First-principles data

formula, space group, system, lab value, theory, remark, calculated smallest direct gap [eV]
galena (lead sulphide), -, "(110) surface plane, 14.6 Å thick film", "bulk PbS (rocksalt, Fm-3m): smallest direct gap 0.41 eV (300 K)", r2SCAN+rVV10, -, 0.272
CNNaO (11-20), R3m, 5.2 Å thick film, -, DFT (PBEsol), -, 4.434
NbScSi2 (100), Pmn21, 3.7 Å thick film, -, rVV10, doubtful: the gap is so narrow that the bands may be crossed or inverted, 0.065
HfSSe, P3m1, "sheet, 1 layer", -, PBE0@PBE, "doubtful: the k-mesh, or the interpolation on it, may be too coarse", 3.276